At the rev-vdW-DF2 level, H loss from cyclo[CCHCH(O)CHCHCH]* to the surface, giving cyclo[CCCH(O)CHCHCH]* + H*, on Ru(10-15) (remark: this method missed its lab check) shows an activation barrier from the adsorbed reactant of 0.24 eV.
According to RPBE//rev-vdW-DF2, the reaction ring-C5* → CCCCC* on Mo(321) (ring-C5: a ring of bare carbon atoms) has an activation barrier from the adsorbed reactant of 0.36 eV.